{"formula": "the third transition state in the aqueous cleavage of the Zr-O bond of Zr(OSiH3)2(OH)-OSiH3 (a cluster model of a silicate of Zr) by F⁻", "case": "3 further explicit waters, etchant at 1 mol/L, a path on which the metal first binds the new group; at this point: Zr-O breaks", "xc": "B3LYP-D4/C-PCM", "Zr–O_LG distance (LG: leaving group) [Å]": 3.375, "absolute value of the imaginary frequency [cm-1]": 64}